formula & space group & theory & V/N [Å^3/atom] \\
\hline
hexagonal TaTiSe$_{4}$ & No. 187 & vdW-DF-cx & 21 \\
SnCl3 & P-31m & LDA & 25 \\